Simulation summary

Task: estimate the DFT (LDA) result for B substituting for C (site 1 of 2) in Ti4C3As in P63/mmc (16.7% B).
Answer: density of states within about 0.4 eV of the Fermi level 0.372 states/eV per atom

Task: estimate the DFT-HSE06 result for a Cd-on-Si substitution (Cd_Si) in hexagonal C40 TiSi2 (x_Cd = 5.56%).
Answer: density of states within about 0.4 eV of the Fermi level 0.367 states/eV per atom